{"formula": "oxidation of the Si–Ge bond in SiH(GeH₃)(OH)-GeH₃ (a cluster model of SiGe) by aqueous H₂O₂ in the presence of HCl", "case": "stepwise oxidation by 1 molar preassociated etchant with 3 added explicit waters", "xc": "ωB97M-V/SMD//B3LYP-D4", "remark": "this method missed its lab check; ωB97M-V's barriers for Ge and SiGe are far above those from measured etch rates", "gas-phase electronic contribution to ΔG‡ at 25 °C [kJ/mol]": 63.5, "implicit solvation contribution to the free energy barrier at 25 °C [kJ/mol]": -26.5, "vibrational zero-point term in the activation Gibbs energy at T = 25 °C [kJ/mol]": 1.2, "thermal enthalpy contribution to the Gibbs free energy of activation at 25 °C [kJ/mol]": -0.1, "entropy term (-TΔS) of the free energy barrier at 25 °C [kJ/mol]": 55.1}
{"formula": "TiO₂(101) (anatase, clean surface)", "case": "ordered monolayer of the carboxylic acid C12H22O2 (R-COOH → RCOO* + H*, R = undec-10-enyl, H* on a surface anion), grafting density 3.45 molecules/nm², 2 per simulation cell", "xc": "optB88-vdW on rev-vdW-DF2 geometries", "remark": "not checked against measurements", "average reaction energy per adsorbate (uncoated surface and gas as reference, negative = favourable) [eV]": -2.53}
{"formula": "SiCH₃* → CH₃* + Si* on Ti₅Si₃(0001) (Si/Ti-terminated)", "xc": "rev-vdW-DF2", "remark": "this method missed its lab check; the program warned about an electronic state; the barrier may be too low, as DFT didn't follow the whole path", "ETS − EIS, with the adsorbed reactant as initial state [eV]": 1.09}
{"formula": "reaction Ti(CH3CH(CH3)O)4* → Ti(CH3CH(CH3)O)3(CH3C(CH3)O)* + H* on Si-terminated C54-TiSi2(111) precovered with 8.8 Si per nm²", "case": "1.82 nm² surface supercell", "xc": "RPBE//rev-vdW-DF2", "remark": "the barrier may be too high, as the path starts above the reactants' lowest state; the search may have missed a lower arrangement of the layer; the reactant is unbound in this method, so this means little", "ETS − EIS, with the adsorbed reactant as initial state [eV]": 1.68}
{"formula": "diamond cubic Si", "sg": "Fd-3m", "case": "Sn on Si's site next to Te on Si's site, charge +1, spin 1/2, about C3v symmetry, nucleus: Si with 4 Si at 2.35 to 2.36 Å, 4.47 Å from the atom with the most spin, mean of 3 alike", "xc": "r2SCAN on HSE06 geometries", "remark": "probably depends on the cell's size", "site spin magnetisation (Voronoi-cell integration) [electrons]": 0.002}
{"formula": "gaseous BMe2(SiMe3)", "case": "name: dimethyl(trimethylsilyl)borane", "xc": "G0W0@ωB97X-D3(BJ)//ωB97X-D3(BJ)", "binding energy of occupied level 7, counted from the highest, with levels of like energy grouped [eV]": 14.7, "binding energy of occupied level 8, counted from the highest, with levels of like energy grouped [eV]": 14.8, "binding energy of occupied level 9, counted from the highest, with levels of like energy grouped [eV]": 16.2}
{"formula": "reaction 2 MoOCl4(g) + 9/2 H2(g) + NH3(g) → Mo2N(s) + 8 HCl(g) + 2 H2O(g)", "xc": "r2SCAN+rVV10//rev-vdW-DF2", "remark": "this method missed its lab check, putting depositions too far uphill", "E_elec(products) − E_elec(reactants) [eV]": 1.26, "reaction free energy ΔG(T = 200 °C, pi = 1 bar for each gas) [eV]": -0.52, "reaction free energy ΔG(T = 300 °C, pi = 1 bar for each gas) [eV]": -0.91, "reaction free energy ΔG(T = 400 °C, pi = 1 bar for each gas) [eV]": -1.28}
{"formula": "Hf₀.₅Zr₀.₅O₂, tetragonal, S.G. P42/nmc, cation sites 6.25% Mg and 12.5% Nb", "case": "zero external stress, random alloy modelled by one Hf₁₃Zr₁₃Nb₄Mg₂O₆₄ SQS", "xc": "r2SCAN+rVV10", "remark": "not checked against measurements; the tetragonal cell is distorted, and is tetragonal only on average", "⟨ε∞⟩": 5.01}
{"formula": "MFM capacitor at V = 0 (film: Pca21 Hf₀.₅Zr₀.₅O₂ (001), both electrodes: TiN (111) with Ti termination)", "case": "8 cation planes thick, ordered alloy, rock-salt TiN strained to fit the film, single domain, polarization counted from cubic fluorite, with Ge in place of all the outermost cations at its top interface, polarized away from the top interface, at the interface that the polarization points away from", "xc": "r2SCAN+rVV10", "remark": "not checked against measurements; an interface reacted; the film became distorted at an interface; the film reconstructed here", "area-normalised count of contacts from film oxygen to electrode titanium [per nm²]": 22.7, "shortest O(film)–Ti(electrode) distance [Å]": 1.91, "mean separation of film O and electrode Ti atoms in contact across the interface [Å]": 2.02, "area-normalised count of contacts from film germanium to electrode titanium [per nm²]": 17.7, "shortest Ge(film)–Ti(electrode) distance [Å]": 2.73, "mean separation of film Ge and electrode Ti atoms in contact across the interface [Å]": 2.99}
{"formula": "uncovered Pt(111) surface", "case": "reaction ZnEt* → Zn* + Et* (further dissociation; following ZnEt2 → ZnEt* + Et*; the grafted Zn is bonded to three Pt of the surface), surface cell area 1.07 nm²", "xc": "r2SCAN+rVV10", "remark": "its electronic state is in doubt", "QTAIM (Bader) charge of the reacting Pt atom at the transition state [e]": -0.04, "QTAIM (Bader) charge of the reacting Zn atom at the transition state [e]": 0.71, "QTAIM (Bader) charge of the reacting C atom at the transition state [e]": -0.29}
{"formula": "fourth transition state in the aqueous cleavage of the Si-Si bond of SiF3-SiH2F (a cluster model of silicon) by HF2⁻", "case": "3 further explicit waters, etchant at 1 mol/L, associative path; at this point: Si-Si breaks and H transfer", "xc": "B3LYP-D4/C-PCM", "Si–Si(leaving group) distance [Å]": 3.177, "magnitude of the imaginary frequency ν‡ [cm⁻¹]": 68}
{"formula": "inward diffusion of Cl at the Al-terminated Al3Ta(110) surface", "case": "1.4 Cl atoms/nm², from its most stable site on the surface to that 2.15 to 5 Å deep", "xc": "RPBE + harmonic transition-state theory on rescaled rev-vdW-DF2 geometries and vibrations", "remark": "not checked against measurements; rough, as the saddle is mainly a motion of other atoms; the saddle leads to a state with a displaced host atom", "log₁₀ k (T = 200 °C, k in s⁻¹)": -64.3, "log₁₀ k (T = 300 °C, k in s⁻¹)": -51.0, "log₁₀ k (T = 400 °C, k in s⁻¹)": -41.7}
{"formula": "amorphous In-Ga mixed oxide with a molar In-to-Ga ratio of 1:2", "case": "O atom (bonded to 3 Ga at 1.86 to 1.92 Å), defect-free, melt-quenched sample 8", "xc": "HSE06 on r2SCAN geometries", "remark": "such values missed their lab check; a learned potential made the glass", "¹⁷O NMR quadrupolar coupling parameter C_Q [MHz]": 6.18}
{"formula": "orthorhombic RhSi (rhodium monosilicide)", "sg": "Pnma", "case": "freestanding 1.91 nm (001) film, atomic layers: 24, termination: Si on Rh (both faces), unrelaxed first interlayer spacing: 0.93 Å, temperature: 300 K, current direction: [100]", "xc": "RPBE on rescaled r2SCAN geometries", "remark": "not checked against measurements", "width-normalised ballistic conductance for a chemical potential shift of -0.2 eV [G₀/nm]": 3.92, "width-normalised ballistic conductance for a chemical potential shift of -0.1 eV [G₀/nm]": 2.70, "width-normalised ballistic conductance for a chemical potential shift of +0.1 eV [G₀/nm]": 3.90, "width-normalised ballistic conductance for a chemical potential shift of +0.2 eV [G₀/nm]": 4.87}
{"formula": "one additional F atom incorporated in an amorphous Ta₄N matrix", "case": "averaged over cells", "xc": "DFT-r2SCAN", "remark": "not checked against measurements; a learned potential made the glass", "ZPVE correction to the permeation activation energy, F₂ gas reference [eV]": 0.02}
{"formula": "amorphous Ga-Zn mixed oxide with a molar Ga-to-Zn ratio of 2:1", "case": "O atom (bonded to 3 Ga and 1 Zn; 2.76 Å from the defect) at interstitial H (charge +1; as a hydroxyl; nearest metals Ga at 2.4 Å, Ga at 2.5 Å, Zn at 2.5 Å, Ga at 2.6 Å and Ga at 3.4 Å)", "xc": "LAK on r2SCAN geometries", "remark": "such values missed their lab check; a learned potential made the glass; includes a lasting rearrangement of the glass", "¹⁷O NMR quadrupolar coupling parameter C_Q [MHz]": -1.83}
{"formula": "hexagonal La2O3", "sg": "P-3m1", "case": "Co on La's site, charge +2, spin 3, about Cs symmetry, nucleus: La with 7 O at 2.32 to 2.77 Å, 3.38 Å from the atom with the most spin, mean of 2 alike", "xc": "DFT-HSE06", "remark": "hardly checked against measurements for such a metal; a lower, rearranged state exists; the isotropic part lacks core polarization", "isotropic hyperfine constant a_iso of ¹³⁹La [MHz]": 5.32, "b(¹³⁹La) (A∥ = a_iso + 2b) [MHz]": 1.59}
{"formula": "bare GaN(10-10)", "case": "band of the antisymmetric deformation of CH3 bonded to N (mixed with the umbrella of CH3 bonded to N; the lower in wavenumber of 2 such; 2 modes per cell) at the reacting site after the step SiMe3(NMe2) → SiMe3* + NMe2*, 1.0 nm² cell", "xc": "r2SCAN+rVV10", "remark": "not checked against measurements; the product may have lower forms", "surface-normal component of the infrared intensity per cell [km/mol]": 2.2}
{"formula": "gas-phase formation of MoBr₃I and AlBrI₂ from MoBr₄ and AlI₃ via ligand exchange", "xc": "ωB97X-D3(BJ)", "Mo-I bond length in the first product (bond formed by the reaction) [Å]": 2.54, "Mayer bond order (MBO) of the newly formed Mo–I bond in the first product": 1.28, "net atomic charge of Mo in the first product by Hirshfeld partitioning [e]": 0.45, "length of the newly formed Al–Br bond in the second product [Å]": 2.23, "MBO of the newly formed Al–Br bond in product 2": 1.26, "partial atomic charge of aluminum in the second product (Hirshfeld method) [e]": 0.38}
{"formula": "GaAs (gallium monoarsenide)", "case": "Hg_Ga defect, charge -1, atom: As with 3 Ga at 2.41 Å and 1 Hg at 2.59 Å, 2.6 Å from the defect", "xc": "DFT-r2SCAN", "As Bader charge q (ground state) [e]": -0.57, "Δq_Bader(As) relative to the pristine bulk [e]": 0.10}
{"formula": "C diffusion along the coincidence interface of Cu(111) with bcc Ta(110)", "case": "matched at 14:10 surface cells, rotated by 10.2°, Ta strained by 3.1% and -2.7%", "xc": "RPBE", "remark": "the same calculation in r2SCAN missed its lab check; an idealized interface; may depend on the cell's width; the defect probably lies lower away from the interface", "E(C_i) − E(most stable C state there) [eV]": 0.00}
{"formula": "the gas-phase reaction Ir(C5Me5)(C2H4)2 → Ir(C2H4)2 + C5Me5", "xc": "a collision-limit estimate on r2SCAN-D4//PBE0-D3(BJ)", "remark": "not checked against measurements", "maximum possible log10 k∞ at 200 °C, k∞ in s⁻¹": -16.1, "maximum possible log10 k∞ at 300 °C, k∞ in s⁻¹": -9.8, "maximum possible log10 k∞ at 400 °C, k∞ in s⁻¹": -5.3}
{"formula": "amorphous InGaZnO₄ with a surface OH density of 6.9 nm⁻²", "case": "reaction O-H* + ZrCl4 → O-ZrCl3* + HCl (first ligand exchange), 1.16 nm² surface cell", "xc": "RPBE//r2SCAN+rVV10", "remark": "not checked against measurements; one patch of a glass that a learned potential made", "reaction energy at the best site found, after byproduct desorption and relative to the separated reactants [eV]": -0.31}
{"formula": "amorphous indium gallium zinc oxide with an atomic ratio of In:Ga:Zn = 1:1:2", "case": "O atom (neighbours Zn at 1.87 Å (which has 3 O), Zn at 2.06 Å (4 O), In at 2.23 Å (5 O), In at 2.30 Å (5 O); 3.11 Å from the defect) at an O vacancy (charge +2; the missing O was bonded to 2 In and 2 Zn; nearest metals Zn at 2.3 Å, In at 2.3 Å, In at 2.4 Å, Zn at 2.9 Å and Zn at 3.2 Å), broadened by 1 eV, energy scale aligned to the experimental peak of ZnO", "xc": "r2SCAN with a full core hole", "remark": "such values missed their lab check; a learned potential made the glass; includes a lasting rearrangement of the glass", "O K-edge absorption onset at a cross section of 0.25 Mb [eV]": 531.82, "E_centroid (O K-edge XAS, 528–548 eV) [eV]": 538.14, "X-ray absorption peak energy Ep (O K edge, 1st of 4 peaks) [eV]": 533.6, "energy position of oxygen K-edge XANES peak 2 of 4 [eV]": 536.3, "E_peak (O K-edge absorption, peak 3 of 4) [eV]": 539.0, "position of the 4th of 4 absorption peaks at the O K edge [eV]": 543.6}